Simulation summary

r2SCAN + SOC gives holes in YbZnSn [P63mc] (remark: The undoped crystal's own electrons and holes change the coefficient by 10 μV/K or more up to 10²¹ per cm³ at 300 K, up to 10²¹ at 600 K and up to 10²¹ at 900 K, and the second set's often at heavier doping and lower temperature too. Those values, of which some even have their sign reversed, hang on the overlap, and on giving electrons and holes the same relaxation time. r2SCAN can close a real gap) a thermoelectric power (TEP) at 600 K with doping of 1e+18 per cubic centimetre of -68 μV K⁻¹, a thermoelectric power (TEP) at 600 K with doping of 1e+19 per cubic centimetre of -68 μV K⁻¹, a thermoelectric power (TEP) at 600 K with doping of 1e+20 per cubic centimetre of -68 μV K⁻¹ and a thermoelectric power (TEP) at 600 K with doping of 1e+21 per cubic centimetre of -74 μV K⁻¹.
HSE06 + SOC gives conduction-band electrons in high-pressure clinoenstatite (MgSiO3) [C2/c] a thermoelectric power (TEP) at 600 K with doping of 1e+18 per cubic centimetre of -471 μV K⁻¹, a thermoelectric power (TEP) at 600 K with doping of 1e+19 per cubic centimetre of -276 μV K⁻¹ and a thermoelectric power (TEP) at 600 K with doping of 1e+20 per cubic centimetre of -108 μV K⁻¹.
r2SCAN + SOC predicts that holes in In2Te2Se [Cc] has a thermoelectric power (TEP) at 600 K with doping of 1e+18 per cubic centimetre of 571 μV K⁻¹, a thermoelectric power (TEP) at 600 K with doping of 1e+19 per cubic centimetre of 376 μV K⁻¹, a thermoelectric power (TEP) at 600 K with doping of 1e+20 per cubic centimetre of 203 μV K⁻¹ and a thermoelectric power (TEP) at 600 K with doping of 1e+21 per cubic centimetre of 75 μV K⁻¹.
r2SCAN + SOC predicts that conduction-band electrons in kravtsovite (Ag2PdS) (remark: The undoped crystal's own electrons and holes change the coefficient by 10 μV/K or more up to 10²¹ per cm³ at 300 K, up to 10²¹ at 600 K and up to 10²¹ at 900 K, and the second set's often at heavier doping and lower temperature too. Those values hang on the overlap, and on giving electrons and holes the same relaxation time. r2SCAN can close a real gap. HSE06 gives these bands no gap) has a thermoelectric power (TEP) at 600 K with doping of 1e+18 per cubic centimetre of -3 μV K⁻¹, a thermoelectric power (TEP) at 600 K with doping of 1e+19 per cubic centimetre of -3 μV K⁻¹, a thermoelectric power (TEP) at 600 K with doping of 1e+20 per cubic centimetre of -3 μV K⁻¹ and a thermoelectric power (TEP) at 600 K with doping of 1e+21 per cubic centimetre of -12 μV K⁻¹.
HSE06 + SOC gives electrons in Sr2H3I [P-3m1] a thermoelectric power (TEP) at 600 K with doping of 1e+18 per cubic centimetre of -729 μV K⁻¹, a thermoelectric power (TEP) at 600 K with doping of 1e+19 per cubic centimetre of -531 μV K⁻¹, a thermoelectric power (TEP) at 600 K with doping of 1e+20 per cubic centimetre of -334 μV K⁻¹ and a thermoelectric power (TEP) at 600 K with doping of 1e+21 per cubic centimetre of -151 μV K⁻¹.
HSE predicts that conduction-band electrons in hexagonal Pr2O3 has a thermoelectric power (TEP) at 600 K with doping of 1e+18 per cubic centimetre of -621 μV K⁻¹, a thermoelectric power (TEP) at 600 K with doping of 1e+19 per cubic centimetre of -424 μV K⁻¹, a thermoelectric power (TEP) at 600 K with doping of 1e+20 per cubic centimetre of -236 μV K⁻¹ and a thermoelectric power (TEP) at 600 K with doping of 1e+21 per cubic centimetre of -112 μV K⁻¹.
r2SCAN + SOC gives holes in InSb2S4F [C2/m] a thermoelectric power (TEP) at 600 K with doping of 1e+18 per cubic centimetre of 671 μV K⁻¹, a thermoelectric power (TEP) at 600 K with doping of 1e+19 per cubic centimetre of 472 μV K⁻¹, a thermoelectric power (TEP) at 600 K with doping of 1e+20 per cubic centimetre of 276 μV K⁻¹ and a thermoelectric power (TEP) at 600 K with doping of 1e+21 per cubic centimetre of 107 μV K⁻¹.
r2SCAN + SOC gives holes in Ag2CdGeS4 [Pmn21] (remark: The undoped crystal's own electrons and holes change the coefficient by 10 μV/K or more up to 10¹⁸ per cm³ at 900 K, and the second set's often at heavier doping and lower temperature too. Those values hang on the gap, and on giving electrons and holes the same relaxation time. r2SCAN usually makes a gap too narrow. HSE06 gives these bands a gap of 1.75 eV) a thermoelectric power (TEP) at 600 K with doping of 1e+18 per cubic centimetre of 663 μV K⁻¹, a thermoelectric power (TEP) at 600 K with doping of 1e+19 per cubic centimetre of 465 μV K⁻¹, a thermoelectric power (TEP) at 600 K with doping of 1e+20 per cubic centimetre of 275 μV K⁻¹ and a thermoelectric power (TEP) at 600 K with doping of 1e+21 per cubic centimetre of 117 μV K⁻¹.
r2SCAN + SOC gives holes in InSiSe3 [P-31m] a thermoelectric power (TEP) at 600 K with doping of 1e+18 per cubic centimetre of 706 μV K⁻¹, a thermoelectric power (TEP) at 600 K with doping of 1e+19 per cubic centimetre of 508 μV K⁻¹, a thermoelectric power (TEP) at 600 K with doping of 1e+20 per cubic centimetre of 311 μV K⁻¹ and a thermoelectric power (TEP) at 600 K with doping of 1e+21 per cubic centimetre of 128 μV K⁻¹.
HSE06 + SOC predicts that holes in Na2TiGeO5 [P4/nmm] has a thermoelectric power (TEP) at 600 K with doping of 1e+18 per cubic centimetre of 739 μV K⁻¹, a thermoelectric power (TEP) at 600 K with doping of 1e+19 per cubic centimetre of 540 μV K⁻¹, a thermoelectric power (TEP) at 600 K with doping of 1e+20 per cubic centimetre of 342 μV K⁻¹ and a thermoelectric power (TEP) at 600 K with doping of 1e+21 per cubic centimetre of 146 μV K⁻¹.
r2SCAN + SOC predicts that holes in SnCu2Te3 [Imm2] (remark: The undoped crystal's own electrons and holes change the coefficient by 10 μV/K or more up to 10²⁰ per cm³ at 300 K, up to 10²⁰ at 600 K and up to 10²¹ at 900 K, and the second set's often at heavier doping and lower temperature too. Those values, of which some even have their sign reversed, hang on the overlap, and on giving electrons and holes the same relaxation time. r2SCAN can close a real gap. HSE06 gives these bands no gap) has a thermoelectric power (TEP) at 600 K with doping of 1e+18 per cubic centimetre of -7 μV K⁻¹, a thermoelectric power (TEP) at 600 K with doping of 1e+19 per cubic centimetre of -5 μV K⁻¹, a thermoelectric power (TEP) at 600 K with doping of 1e+20 per cubic centimetre of 14 μV K⁻¹ and a thermoelectric power (TEP) at 600 K with doping of 1e+21 per cubic centimetre of 58 μV K⁻¹.
HSE06 + SOC predicts that conduction-band electrons in CdHg2MgS4 [I-42m] has a thermoelectric power (TEP) at 600 K with doping of 1e+18 per cubic centimetre of -356 μV K⁻¹, a thermoelectric power (TEP) at 600 K with doping of 1e+19 per cubic centimetre of -172 μV K⁻¹ and a thermoelectric power (TEP) at 600 K with doping of 1e+20 per cubic centimetre of -54 μV K⁻¹.
r2SCAN + SOC gives electrons in BaAu2Te2 [I41/amd] a thermoelectric power (TEP) at 600 K with doping of 1e+18 per cubic centimetre of -524 μV K⁻¹, a thermoelectric power (TEP) at 600 K with doping of 1e+19 per cubic centimetre of -327 μV K⁻¹ and a thermoelectric power (TEP) at 600 K with doping of 1e+20 per cubic centimetre of -146 μV K⁻¹.
r2SCAN + SOC predicts that holes in AlInMgF6 [P312] has a thermoelectric power (TEP) at 600 K with doping of 1e+18 per cubic centimetre of 723 μV K⁻¹, a thermoelectric power (TEP) at 600 K with doping of 1e+19 per cubic centimetre of 525 μV K⁻¹, a thermoelectric power (TEP) at 600 K with doping of 1e+20 per cubic centimetre of 329 μV K⁻¹ and a thermoelectric power (TEP) at 600 K with doping of 1e+21 per cubic centimetre of 153 μV K⁻¹.
r2SCAN + SOC predicts that conduction-band electrons in AlAgSeS [Cc] has a thermoelectric power (TEP) at 600 K with doping of 1e+18 per cubic centimetre of -381 μV K⁻¹, a thermoelectric power (TEP) at 600 K with doping of 1e+19 per cubic centimetre of -194 μV K⁻¹ and a thermoelectric power (TEP) at 600 K with doping of 1e+20 per cubic centimetre of -62 μV K⁻¹.
HSE06 + SOC predicts that holes in Zr3O3N2 [Cm] has a thermoelectric power (TEP) at 600 K with doping of 1e+18 per cubic centimetre of 734 μV K⁻¹, a thermoelectric power (TEP) at 600 K with doping of 1e+19 per cubic centimetre of 536 μV K⁻¹, a thermoelectric power (TEP) at 600 K with doping of 1e+20 per cubic centimetre of 337 μV K⁻¹ and a thermoelectric power (TEP) at 600 K with doping of 1e+21 per cubic centimetre of 136 μV K⁻¹.
HSE06 + SOC predicts that holes in BiSbTe [Pnma] has a thermoelectric power (TEP) at 600 K with doping of 1e+18 per cubic centimetre of -19 μV K⁻¹, a thermoelectric power (TEP) at 600 K with doping of 1e+19 per cubic centimetre of -11 μV K⁻¹, a thermoelectric power (TEP) at 600 K with doping of 1e+20 per cubic centimetre of 54 μV K⁻¹ and a thermoelectric power (TEP) at 600 K with doping of 1e+21 per cubic centimetre of 42 μV K⁻¹.
r2SCAN + SOC predicts that conduction-band electrons in ZnBaAsF [P4/nmm] (remark: The undoped crystal's own electrons and holes change the coefficient by 10 μV/K or more up to 10¹⁸ per cm³ at 600 K and up to 10¹⁹ at 900 K, and the second set's often at heavier doping and lower temperature too. Those values hang on the gap, and on giving electrons and holes the same relaxation time. r2SCAN usually makes a gap too narrow. HSE06 gives these bands a gap of 0.91 eV) has a thermoelectric power (TEP) at 600 K with doping of 1e+18 per cubic centimetre of -410 μV K⁻¹, a thermoelectric power (TEP) at 600 K with doping of 1e+19 per cubic centimetre of -267 μV K⁻¹ and a thermoelectric power (TEP) at 600 K with doping of 1e+20 per cubic centimetre of -91 μV K⁻¹.
HSE06 + SOC predicts that holes in Cd2Ge2As3P [C2] has a thermoelectric power (TEP) at 600 K with doping of 1e+18 per cubic centimetre of 501 μV K⁻¹, a thermoelectric power (TEP) at 600 K with doping of 1e+19 per cubic centimetre of 314 μV K⁻¹, a thermoelectric power (TEP) at 600 K with doping of 1e+20 per cubic centimetre of 170 μV K⁻¹ and a thermoelectric power (TEP) at 600 K with doping of 1e+21 per cubic centimetre of 76 μV K⁻¹.
HSE06 + SOC predicts that conduction-band electrons in primitive-mixed CuAu SnZnCu2S4 has a thermoelectric power (TEP) at 600 K with doping of 1e+18 per cubic centimetre of -454 μV K⁻¹, a thermoelectric power (TEP) at 600 K with doping of 1e+19 per cubic centimetre of -262 μV K⁻¹ and a thermoelectric power (TEP) at 600 K with doping of 1e+20 per cubic centimetre of -106 μV K⁻¹.
HSE06 + SOC gives conduction-band electrons in GaY3C [Pm-3m] a thermoelectric power (TEP) at 600 K with doping of 1e+18 per cubic centimetre of -25 μV K⁻¹, a thermoelectric power (TEP) at 600 K with doping of 1e+19 per cubic centimetre of -28 μV K⁻¹, a thermoelectric power (TEP) at 600 K with doping of 1e+20 per cubic centimetre of -49 μV K⁻¹ and a thermoelectric power (TEP) at 600 K with doping of 1e+21 per cubic centimetre of -59 μV K⁻¹.
HSE06 + SOC gives holes in SnZn2S4 [I-42m] a thermoelectric power (TEP) at 600 K with doping of 1e+18 per cubic centimetre of 710 μV K⁻¹, a thermoelectric power (TEP) at 600 K with doping of 1e+19 per cubic centimetre of 512 μV K⁻¹, a thermoelectric power (TEP) at 600 K with doping of 1e+20 per cubic centimetre of 318 μV K⁻¹ and a thermoelectric power (TEP) at 600 K with doping of 1e+21 per cubic centimetre of 145 μV K⁻¹.
HSE06 + SOC predicts that conduction-band electrons in NbAl3Sr3Si2O14 [P321] (remark: The electrons are so heavy that they may hop rather than move in bands, which the calculation assumes) has a thermoelectric power (TEP) at 600 K with doping of 1e+18 per cubic centimetre of -798 μV K⁻¹, a thermoelectric power (TEP) at 600 K with doping of 1e+19 per cubic centimetre of -600 μV K⁻¹, a thermoelectric power (TEP) at 600 K with doping of 1e+20 per cubic centimetre of -401 μV K⁻¹ and a thermoelectric power (TEP) at 600 K with doping of 1e+21 per cubic centimetre of -196 μV K⁻¹.
HSE06 + SOC gives holes in Rb5SiO5H [C2/m] (remark: The holes are so heavy that they may hop rather than move in bands, which the calculation assumes) a thermoelectric power (TEP) at 600 K with doping of 1e+18 per cubic centimetre of 815 μV K⁻¹, a thermoelectric power (TEP) at 600 K with doping of 1e+19 per cubic centimetre of 616 μV K⁻¹, a thermoelectric power (TEP) at 600 K with doping of 1e+20 per cubic centimetre of 418 μV K⁻¹ and a thermoelectric power (TEP) at 600 K with doping of 1e+21 per cubic centimetre of 218 μV K⁻¹.
HSE06 + SOC predicts that conduction-band electrons in tetragonal TiPbO3 has a thermoelectric power (TEP) at 600 K with doping of 1e+18 per cubic centimetre of -667 μV K⁻¹, a thermoelectric power (TEP) at 600 K with doping of 1e+19 per cubic centimetre of -468 μV K⁻¹, a thermoelectric power (TEP) at 600 K with doping of 1e+20 per cubic centimetre of -271 μV K⁻¹ and a thermoelectric power (TEP) at 600 K with doping of 1e+21 per cubic centimetre of -86 μV K⁻¹.
HSE06 + SOC predicts that electrons in CaGa2As2 [R-3m] has a thermoelectric power (TEP) at 600 K with doping of 1e+18 per cubic centimetre of -376 μV K⁻¹, a thermoelectric power (TEP) at 600 K with doping of 1e+19 per cubic centimetre of -316 μV K⁻¹, a thermoelectric power (TEP) at 600 K with doping of 1e+20 per cubic centimetre of -157 μV K⁻¹ and a thermoelectric power (TEP) at 600 K with doping of 1e+21 per cubic centimetre of -74 μV K⁻¹.
r2SCAN + SOC gives holes in cubic HfP2O7 [Pa-3] (remark: The holes are so heavy that they may hop rather than move in bands, which the calculation assumes) a thermoelectric power (TEP) at 600 K with doping of 1e+18 per cubic centimetre of 821 μV K⁻¹, a thermoelectric power (TEP) at 600 K with doping of 1e+19 per cubic centimetre of 622 μV K⁻¹, a thermoelectric power (TEP) at 600 K with doping of 1e+20 per cubic centimetre of 424 μV K⁻¹ and a thermoelectric power (TEP) at 600 K with doping of 1e+21 per cubic centimetre of 224 μV K⁻¹.
HSE06 + SOC predicts that holes in Be2Ge2As3P [C2] has a thermoelectric power (TEP) at 600 K with doping of 1e+18 per cubic centimetre of 534 μV K⁻¹, a thermoelectric power (TEP) at 600 K with doping of 1e+19 per cubic centimetre of 341 μV K⁻¹, a thermoelectric power (TEP) at 600 K with doping of 1e+20 per cubic centimetre of 176 μV K⁻¹ and a thermoelectric power (TEP) at 600 K with doping of 1e+21 per cubic centimetre of 68 μV K⁻¹.
r2SCAN + SOC gives conduction-band electrons in Bi6TeO12 [R-3] a thermoelectric power (TEP) at 600 K with doping of 1e+18 per cubic centimetre of -688 μV K⁻¹, a thermoelectric power (TEP) at 600 K with doping of 1e+19 per cubic centimetre of -489 μV K⁻¹, a thermoelectric power (TEP) at 600 K with doping of 1e+20 per cubic centimetre of -291 μV K⁻¹ and a thermoelectric power (TEP) at 600 K with doping of 1e+21 per cubic centimetre of -96 μV K⁻¹.
HSE06 + SOC predicts that holes in HgCd2Te2Se [Cmc21] has a thermoelectric power (TEP) at 600 K with doping of 1e+18 per cubic centimetre of 568 μV K⁻¹, a thermoelectric power (TEP) at 600 K with doping of 1e+19 per cubic centimetre of 372 μV K⁻¹, a thermoelectric power (TEP) at 600 K with doping of 1e+20 per cubic centimetre of 188 μV K⁻¹ and a thermoelectric power (TEP) at 600 K with doping of 1e+21 per cubic centimetre of 57 μV K⁻¹.
r2SCAN + SOC gives holes in TaZn2LaBa2O8 [P4/mmm] (remark: The undoped crystal's own electrons and holes change the coefficient by 10 μV/K or more up to 10¹⁸ per cm³ at 300 K, up to 10¹⁹ at 600 K and up to 10²⁰ at 900 K, and the second set's often at heavier doping and lower temperature too. Those values, of which some even have their sign reversed, hang on the gap, and on giving electrons and holes the same relaxation time. r2SCAN usually makes a gap too narrow. HSE06 gives these bands a gap of 1.27 eV) a thermoelectric power (TEP) at 600 K with doping of 1e+18 per cubic centimetre of -46 μV K⁻¹, a thermoelectric power (TEP) at 600 K with doping of 1e+19 per cubic centimetre of 133 μV K⁻¹, a thermoelectric power (TEP) at 600 K with doping of 1e+20 per cubic centimetre of 218 μV K⁻¹ and a thermoelectric power (TEP) at 600 K with doping of 1e+21 per cubic centimetre of 59 μV K⁻¹.
r2SCAN + SOC predicts that conduction-band electrons in CaSiTeO6 [P312] has a thermoelectric power (TEP) at 600 K with doping of 1e+18 per cubic centimetre of -517 μV K⁻¹, a thermoelectric power (TEP) at 600 K with doping of 1e+19 per cubic centimetre of -321 μV K⁻¹, a thermoelectric power (TEP) at 600 K with doping of 1e+20 per cubic centimetre of -143 μV K⁻¹ and a thermoelectric power (TEP) at 600 K with doping of 1e+21 per cubic centimetre of -40 μV K⁻¹.